Computed values

GaIn₄As₃Sb₂ [R3m, no. 160], (112̄0) surface, 8.7 Å thick film by HSE12+SOC => calculated smallest valence-to-conduction band gap at the same k-point 1.449 eV
Mg₂SrO₃ [Immm, no. 71], (010) surface, 6.2 Å thick film by HSE06 => calculated smallest valence-to-conduction band gap at the same k-point 3.337 eV
STO [R3̄, no. 148], (112̄0) surface, 10.7 Å thick film by HISS => calculated smallest valence-to-conduction band gap at the same k-point 6.032 eV [measured: bulk SrTiO3 (cubic perovskite): smallest direct gap 3.75 eV (Γ-Γ)]
LaCu2InO4 [P-3m1], (11-20) surface, 3.6 Å film by r2SCAN => calculated smallest valence-to-conduction band gap at the same k-point 1.550 eV
germanium telluride [R3̄m, no. 166], freestanding sheet, 2 ML by HSE06 => calculated smallest valence-to-conduction band gap at the same k-point 0.664 eV
SnCaS₂ [P4/nmm, no. 129], (001) surface, 11.4 Å thick film by HSE06 => calculated smallest valence-to-conduction band gap at the same k-point 1.372 eV
CdK₂Cl₄ [C2/m, no. 12], (100) surface, 22.9 Å thick film by HSE06 => calculated smallest valence-to-conduction band gap at the same k-point 5.272 eV
LaSrAsS [R3m, no. 160], (112̄0) surface, 6.5 Å thick film by HSE06 => calculated smallest valence-to-conduction band gap at the same k-point 0.983 eV
AlBN₂ [P4̄m2, no. 115], (100) surface, 4.2 Å thick film by HSE12s => calculated smallest valence-to-conduction band gap at the same k-point 2.512 eV
LaLi₃As₂, thin film exposing the (101̄0) face, ~11 Å thick by HSEsol => calculated smallest valence-to-conduction band gap at the same k-point 0.867 eV
In3AsSSe2 [Pmn21], (100) surface, 6.2 Å film by BEEF-vdW => calculated smallest valence-to-conduction band gap at the same k-point 1.168 eV
Ga2AlB2As5 [Cm], (010) surface, 7.4 Å film by LDA => calculated smallest valence-to-conduction band gap at the same k-point 0.845 eV